Calculated properties

We ran DFT-PBEsol on CaBF5 [Pmn21] and found that its ΔHf is -3.30 eV atom⁻¹.

When Tl3SeO3F3 [R3m] is calculated with AK13 (remark: doubtful), the direction-averaged hole mass mh (harmonic mean) is 2.921 mₑ.

When Ba7Sb3N2 [I4/mmm] (at 4.5 GPa) is calculated with SG4, the DOS within ~0.4 eV of EF is 0.421 states/eV per atom.

We ran DFT (LDA) on IrRe3 [Pm-3m] and found that its DOS within ~0.2 eV of EF is 0.726 states/eV per atom and its average Fermi velocity is 5.673 10⁵ m/s.

We ran hybrid DFT (HSE06) on MgPb3S2SeTe [I4mm] (+1.6% uniaxial strain along [110]) and found that its lowest photon energy hν with α ≥ 10 μm⁻¹ is 2.058 eV, its reflectivity R(λ = 589 nm) is 41.10 %, its refractive index at 589 nm is 4.496, its optical extinction coefficient at a wavelength of 589 nm is 0.571, its refractive index at 193 nm is 1.356 and its optical extinction coefficient at a wavelength of 193 nm is 1.881.

When carbon disulfide (CS2) [Pbcn] is calculated with EV93 (remark: doubtful), the conduction-band effective mass is 1.85 mₑ.

When UZnBa2O6 [Fm-3m] is calculated with hybrid DFT (HSE06), the ΔHf is -2.89 eV atom⁻¹.

We ran r²SCAN+rVV10 on MnLiTl2H6 [P-3m1] (at the lattice parameters of Cs2LiMnH6) and found that its magnetic moment is 0.21 Bohr magnetons per atom.